Crystal  Symmetry  System  Method  Remark  Substitutional energy [eV]
TaSi2 (tantalum disilicide)  P3212  potassium-on-tantalum substitution (K_{Ta}), 1-in-9 replacement  DFT-PBEsol  -  6.5
orthorhombic AgCNS  -  bismuth-on-sulfur substitution (Bi_{S}), 1-in-8 replacement  DFT-PBEsol  -  2.0
IrN2 (iridium pernitride)  P21/c  tantalum-on-iridium substitution (Ta_{Ir}), 1-in-12 replacement  DFT-HSE06  -  -2.0
Cd4S3Se  P-4m2  Bi substituting for Cd (next to 2 S and 2 Se), 1 in 16  DFT-r2SCAN  -  2.6
Nb4AsP3  Cm  tellurium-on-arsenic substitution (Te_{As}) (site 1 of 2), 1-in-4 replacement  DFT-r2SCAN  -  1.5
Pd2Sn4Sb  R-3m  cobalt-on-palladium substitution (Co_{Pd}), 1-in-8 replacement  PET-OMat-S (machine-learned potential)  -  0.9
Zr6C2N  P-31m  niobium-on-zirconium substitution (Nb_{Zr}), 1-in-18 replacement  PET-OMat-S (machine-learned potential)  -  0.5
Cu5Sb  C2/m  lead-on-antimony substitution (Pb_{Sb}), 1-in-6 replacement  DFT-HSE06  doubtful: it includes the strain energy of another functional's geometry  0.7
FeNiAu2  P4mm  palladium-on-nickel substitution (Pd_{Ni}), 1-in-8 replacement  SevenNet-0 (machine-learned potential)  doubtful: it relaxed to a cell whose proportions differ from the given one's by over 8%  0.1
Sr6PdNi  P-31c  silver-on-palladium substitution (Ag_{Pd}), 1-in-4 replacement  DFT-r2SCAN  -  1.0
Hf6O  R-3  vanadium-on-hafnium substitution, 1-in-24 replacement  BLYP  doubtful: it includes the strain energy of another functional's geometry  1.0
LaFBrI  R3m  chlorine-on-iodine substitution (Cl_{I}), 1-in-7 replacement  HSE06+D3(BJ)  -  -0.7
Cu3AsS4  I-42m  iridium-on-arsenic substitution (Ir_{As}), 1-in-4 replacement  DFT-r2SCAN  -  0.0
orthorhombic BeSiN2  Pna21  Re substituting for Si, 1 in 8  DFT (LDA)  doubtful: it includes the strain energy of another functional's geometry  7.1
Hf3GaN2  P63/mmc  carbon-on-nitrogen substitution (C_{N}), 1-in-16 replacement  r2SCAN+SOC  doubtful: it includes the strain energy of another functional's geometry  1.3
Hf2Mn3Ga  P63/mmc  lead-on-gallium substitution (Pb_{Ga}), 1-in-6 replacement  mBEEF  doubtful: it includes the strain energy of another functional's geometry  2.2
PtNi3  P63/mmc  Co substituting for Ni, 1 in 18  DFT-HSE06  doubtful: it includes the strain energy of another functional's geometry  -0.1
IrSn2  Fm-3m  indium-on-tin substitution (In_{Sn}), 1-in-16 replacement  vdW-DF3-opt2  -  0.1
InAl3AsSb3  Amm2  gallium-on-aluminum substitution (Ga_{Al}) (next to 1 As and 3 Sb), 1-in-12 replacement  DFT-PBEsol  -  0.1
NbRhCo2  P4/mmm  copper-on-rhodium substitution (Cu_{Rh}), 1-in-8 replacement  r2SCAN+rVV10  -  1.0
L12 NbRu3  -  lutetium-on-niobium substitution (Lu_{Nb}), 1-in-8 replacement  AM05  doubtful: it includes the strain energy of another functional's geometry  1.0
HfCr2Al5  C2/m  titanium-on-hafnium substitution (Ti_{Hf}), 1-in-4 replacement  MACE-MPA-0 (machine-learned potential)  -  0.0
NaBeSb  P63/mmc  selenium-on-antimony substitution (Se_{Sb}), 1-in-8 replacement  LAK  doubtful: it includes the strain energy of another functional's geometry  -0.1
InAl5N3As3  Cm  germanium-on-arsenic substitution (Ge_{As}) (site 2 of 3), 1-in-9 replacement  DFT-r2SCAN  -  1.9